DFT results

Compound, Space group, Case, experiment, Functional, Result
cubic sodium calcium orthosilicate, #198, -, density = 2.79 g/cm³ (isometric), r²SCAN, density 2.89 g/cm³; energy above competing phases 65 meV/atom; cohesive energy 5.20 eV/atom
orthorhombic BaCl3Li, #63, -, -, r²SCAN, density 3.37 g/cm³; energy above competing phases 42 meV/atom; cohesive energy 4.06 eV/atom
tetragonal hafnium(II) hydride, -, -, -, GGA-PBEsol, resistivity at 300 K 11.9 μΩ cm
CsK2Cu3P2, R-3m, -, -, HSE, calculated band gap 1.99 eV
cubic KLaPd4, #216, -, -, r²SCAN, formation energy -0.54 eV per atom
cubic barium aluminum niobate, #225, "temperature: 600, bands: hse06, doping: 21", -, "Boltzmann transport with scattering in proportion to the density of states (r²SCAN's bands fitted to HSE06's, with spin-orbit coupling)", "Seebeck coefficient with 10²¹ electrons per cm³ at 600 K, with scattering in proportion to the density of states -153 μV/K; Seebeck coefficient with 10²¹ holes per cm³ at 600 K, with scattering in proportion to the density of states 197 μV/K"
tetragonal CaSn, #123, -, -, r²SCAN, volume 27.7 Å³ per atom
orthorhombic FeN3Y2, #71, -, -, r²SCAN, formation energy -1.39 eV per atom
BaSnGe3O9, P-6c2, -, -, r²SCAN, hydrostatic piezoelectric coefficient 0.0 pC/N; largest piezoelectric shear coefficient 1.1 pC/N; largest coupling of a shear thickness vibration 0.1 %
monoclinic LiSn, #10, -, -, "PBEsol, quasi-harmonic to first order", mean linear thermal expansion at 300 K by PBEsol 24.8 10⁻⁶/K; mean Grüneisen parameter at 300 K by PBEsol 1.40; thermal pressure coefficient at 300 K by PBEsol 2.69 MPa/K
Na3AgSn, P-6m2, -, -, r²SCAN+rVV10, volume 28.8 Å³ per atom
hexagonal Be3BrP3Rb4, #187, -, -, "r²SCAN+rVV10, at 0 K, by one route", spontaneous polarisation 0.0 μC/cm²
rhombohedral BC3Lu3O12, #155, -, -, r²SCAN, density 5.09 g/cm³; cohesive energy 6.62 eV/atom
monoclinic Co3MnSnV, #12, -, -, r²SCAN, formation energy -0.16 eV per atom
orthorhombic BaGeLiNi, #63, -, -, r²SCAN, density 4.09 g/cm³; cohesive energy 3.34 eV/atom; states at Fermi level 0.455 per eV per atom
trigonal titanium disulphide, #164, -, "TiS2 (CdI2 type, P-3m1): cohesive energy = 326.2 kcal/mol, or 4.715 eV per atom; TiS2 (hexagonal, P-3m1): density = 3.22 g/cm³", r²SCAN, density 1.55 g/cm³; energy above competing phases 19 meV/atom; cohesive energy 5.01 eV/atom
LiYSe2, Cm, "gap: HSE06, wavelength: 589, thickness: 500", -, "an independent-particle absorption spectrum (r²SCAN, shifted to HSE06's gap)", calculated height of the onset of absorption above the band gap 1.29 eV; refractive index at 589 nm 2.64; birefringence at 589 nm 0.088
tetragonal rubidium tetrafluoridobromate(III), #140, -, -, r²SCAN+rVV10, volume 18.9 Å³ per atom
orthorhombic Ga3Re, #62, -, -, r²SCAN, density 10.18 g/cm³; cohesive energy 4.13 eV/atom; states at Fermi level 0.253 per eV per atom
cubic LiMg3Pt2, #224, -, -, "r²SCAN+rVV10, for the best-conducting or the mean polarisation", energy of the lowest plasmon for the best-conducting or the mean polarisation 7.61 eV
PbFCl-type CaHCl, P4/nmm, -, "density = 2.45 g/cm³ (PbClF type, 298 K)", r²SCAN+rVV10, density 2.59 g/cm³; energy above competing phases -42 meV/atom; cohesive energy 3.76 eV/atom
cubic thallium monoselenide, #225, -, -, GGA-PBEsol, net magnetic moment 0.00 μB per atom
cubic K2O3Pb2, #199, -, -, an optimally tuned hybrid (PBE-based), tuned share of exact exchange at short range 24.0 %; spread of the Wannier function that it's tuned on 4.30 Å²
rhombohedral chromium sesquiselenide, -, -, -, HSE, calculated band gap 0.00 eV